First-principles data

Within PBEsol on HSE06 geometries, the model's 36 O atoms bonded to three Hf in the amorphous HfO2 in a stack of a-HfO₂/a-In₃GaZn₂O₈ stack (remark: atoms' shifts narrowly missed their lab check; one small model of the interface; includes this model's interface dipole) is found to have a mean initial-state O 1s binding-energy shift (relative to the mean line inside the amorphous In3GaZn2O8) of -0.33 eV, a lowest initial-state O 1s binding-energy shift (relative to the mean line inside the amorphous In3GaZn2O8) of -1.17 eV and a highest initial-state O 1s binding-energy shift (relative to the mean line inside the amorphous In3GaZn2O8) of -0.03 eV.
The 13 O atoms (those within 4 Å of the defect) at an O vacancy (charge 0; the missing O was bonded to 3 Ga; nearest metals Ga at 1.4 Å, Ga at 1.5 Å, Ga at 2.3 Å, Ga at 3.2 Å and Ga at 3.6 Å) in Ga₂O₃ in the amorphous phase was studied in r²SCAN (remark: not checked against measurements; a learned potential made the glass), where its mean initial-state O 1s binding-energy shift (relative to the same atoms without the defect) equals -0.17 eV.
The 9 non-hydroxyl O atoms (those within 4 Å of the defect) at interstitial H (charge +1; as a hydroxyl; nearest metals In at 2.6 Å, In at 2.6 Å, In at 2.8 Å, In at 2.9 Å and In at 3.1 Å) in amorphous In-Ga-Zn oxide (In:Ga:Zn = 3:1:1) was studied in r²SCAN (remark: not checked against measurements; a learned potential made the glass; without the cell's charged background, about 0.2 eV higher per unit of positive charge), where its mean initial-state O 1s binding-energy shift (relative to the same atoms without the defect) equals 0.12 eV.
The 13 non-hydroxyl O atoms (those within 4 Å of the defect) at interstitial H (charge -1; as a hydroxyl; nearest metals Ga at 2.4 Å, Zn at 2.6 Å, In at 2.7 Å, In at 2.7 Å and Zn at 3.0 Å) in non-crystalline In–Ga–Zn oxide with [In]:[Ga]:[Zn] = 1:3:6 was studied in r²SCAN (remark: not checked against measurements; a learned potential made the glass; metals trap two of the electrons, and in HSE06 such forms are almost never as stable as charge +1; without the cell's charged background, about 0.2 eV higher per unit of positive charge), where its mean initial-state O 1s binding-energy shift (relative to the same atoms without the defect) equals 0.00 eV.
Within r²SCAN, the 12 O atoms (those within 4 Å of the defect) at an O vacancy (charge +2; the missing O was bonded to 4 In; nearest metals In at 2.1 Å, In at 2.2 Å, In at 2.4 Å, In at 2.8 Å and Zn at 3.0 Å) in amorphous indium-zinc oxide (1:2 In:Zn) (remark: not checked against measurements; a learned potential made the glass; includes a lasting rearrangement of the glass; without the cell's charged background, about 0.2 eV higher per unit of positive charge) is found to have a mean initial-state O 1s binding-energy shift (relative to the same atoms without the defect) of 0.17 eV.
Within r²SCAN, the 16 O atoms (those within 4 Å of the defect) at an O vacancy holding two H (charge 0; as two H on metals; the missing O was bonded to 1 Ga and 3 Zn; nearest metals Ga at 1.8 Å, Zn at 2.0 Å, Zn at 2.2 Å, Zn at 2.2 Å and Ga at 3.0 Å) in non-crystalline In–Ga–Zn oxide with [In]:[Ga]:[Zn] = 1:3:2 (remark: not checked against measurements; a learned potential made the glass) is found to have a mean initial-state O 1s binding-energy shift (relative to the same atoms without the defect) of 0.17 eV.
Within r²SCAN, the 13 O atoms (those within 4 Å of the defect) at an O vacancy holding one H (charge +1; as H on metal; the missing O was bonded to 4 In; nearest metals In at 2.1 Å, In at 2.2 Å, In at 2.8 Å, Zn at 3.2 Å and In at 3.2 Å) in amorphous indium-zinc oxide (1:1 In:Zn) (remark: not checked against measurements; a learned potential made the glass; includes a lasting rearrangement of the glass; without the cell's charged background, about 0.2 eV higher per unit of positive charge) is found to have a mean initial-state O 1s binding-energy shift (relative to the same atoms without the defect) of -0.03 eV.
The 11 non-hydroxyl O atoms (those within 4 Å of the defect) at interstitial H (charge +1; as a hydroxyl; nearest metals Zn at 2.3 Å, Ga at 2.4 Å, In at 2.5 Å, In at 2.8 Å and Zn at 3.0 Å) in amorphous InGaZnO4 (cooled at 3 K/ps) was studied in r²SCAN (remark: not checked against measurements; a learned potential made the glass; includes a lasting rearrangement of the glass; without the cell's charged background, about 0.2 eV higher per unit of positive charge), where its mean initial-state O 1s binding-energy shift (relative to the same atoms without the defect) equals 0.06 eV.